Simulation summary

PBEsol+DMFT predicts that cubic Fe₁₃Ge₃ (#221) has a maximum PM-phase persistent d-shell moment of 2.312 μ_B and an instantaneous d-shell moment (maximum over sites) of 2.574 μ_B.
PBEsol+DMFT gives aluminum substituting for zinc (4-fold site) in triclinic CrF₅SZn (#1) (1 in 4) a maximum PM-phase persistent d-shell moment of 2.936 μ_B and an instantaneous d-shell moment (maximum over sites) of 3.013 μ_B.
PBEsol+DMFT predicts that monoclinic Ag₃Ni₂O₆Pt (#12) has a maximum PM-phase persistent d-shell moment of 1.730 μ_B, an instantaneous d-shell moment (maximum over sites) of 1.823 μ_B and a ratio of the quasiparticle effective mass to the band mass of 2.142.
PBEsol+DMFT predicts that the neutral carbon vacancy (site 4 of 5) in rhombohedral C₅Hf₂MoZr₂ (#160) (30-atom cell) has a maximum PM-phase persistent d-shell moment of 0.093 μ_B and an instantaneous d-shell moment (maximum over sites) of 1.723 μ_B.
PBEsol+DMFT gives a neutral Fe vacancy in FePd2Au (P4/mmm) (32-atom cell) a maximum PM-phase persistent d-shell moment of 2.916 μ_B and an instantaneous d-shell moment (maximum over sites) of 3.038 μ_B.
PBEsol+DMFT gives a slab model of the (010) surface of FeMn₅ (about 11 Å thick, with Cr for the outermost Mn) a maximum PM-phase persistent d-shell moment of 1.109 μ_B, an instantaneous d-shell moment (maximum over sites) of 2.471 μ_B and a ratio of the quasiparticle effective mass to the band mass of 1.852.
PBEsol+DMFT gives the (10-10) surface of MnHfSb2 (P-3m1) (13.7 Å film) a maximum PM-phase persistent d-shell moment of 3.541 μ_B and an instantaneous d-shell moment (maximum over sites) of 3.684 μ_B.
PBEsol+DMFT predicts that platinum substituting for nickel in cubic Ni₂OTi₄ (#227) (1 in 8) has a maximum PM-phase persistent d-shell moment of 0.365 μ_B and an instantaneous d-shell moment (maximum over sites) of 1.655 μ_B.
PBEsol+DMFT gives platinum substituting for nickel (site 2 of 3) in orthorhombic AlNi₅ (#65) (1 in 30) a maximum PM-phase persistent d-shell moment of 0.200 μ_B and an instantaneous d-shell moment (maximum over sites) of 1.022 μ_B.
PBEsol+DMFT gives aluminum substituting for vanadium in 1T-vanadium disulfide (#164) (11.1% Al) a maximum PM-phase persistent d-shell moment of 0.476 μ_B and an instantaneous d-shell moment (maximum over sites) of 1.857 μ_B.
PBEsol+DMFT predicts that hexagonal CoGeMn (#194) has a maximum PM-phase persistent d-shell moment of 2.744 μ_B and an instantaneous d-shell moment (maximum over sites) of 3.090 μ_B.
PBEsol+DMFT gives tetragonal Cu₂LuO₄ (#88) a maximum PM-phase persistent d-shell moment of 0.331 μ_B and an instantaneous d-shell moment (maximum over sites) of 0.862 μ_B.
PBEsol+DMFT gives tetragonal Co₃Hf₂Zr (#123) a maximum PM-phase persistent d-shell moment of 0.581 μ_B and an instantaneous d-shell moment (maximum over sites) of 1.524 μ_B.
PBEsol+DMFT gives VNbO4 (Pmma) a maximum PM-phase persistent d-shell moment of 1.878 μ_B and an instantaneous d-shell moment (maximum over sites) of 2.156 μ_B.
PBEsol+DMFT gives orthorhombic BiNbSc (#69) a maximum PM-phase persistent d-shell moment of 0.142 μ_B, an instantaneous d-shell moment (maximum over sites) of 1.732 μ_B and a ratio of the quasiparticle effective mass to the band mass of 1.065.
PBEsol+DMFT predicts that Si substituting for Ge in MnGaGe (P4/nmm) (1 in 8) (remark: doubtful: the result may owe much to the strain of another method's geometry) has a maximum PM-phase persistent d-shell moment of 2.195 μ_B and an instantaneous d-shell moment (maximum over sites) of 2.754 μ_B.